Computed values

We ran PBEsol on HSE06 geometries on a substitutional Zn impurity at the Ga site adjacent to a substitutional Mn impurity at the Ga site in hexagonal GaN (charge -1, spin 2, about Cs symmetry, nucleus: Ga with 4 N at 1.93 to 1.95 Å, 3.21 Å from the atom with the most spin, mean of 2 alike) and found that its quadrupole coupling eQVzz/h of ⁶⁹Ga is -3.90 MHz and its net spin on the atom (in its Voronoi cell) is 0.013 electrons.
When a substitutional Be impurity at the Ga site in monoclinic Ga2O3 (charge +1, spin 1, on the Ga site with 4 O at a mean 1.84 Å, about C1 symmetry, nucleus: Ga with 4 O at 1.83 to 1.87 Å, 5.13 Å from the atom with the most spin) is calculated with DD-PBE0 on HSE06 geometries (remark: a lower, rearranged state exists), the quadrupole coupling eQVzz/h of ⁶⁹Ga is 20.5 MHz and the net spin on the atom (in its Voronoi cell) is -0.003 electrons.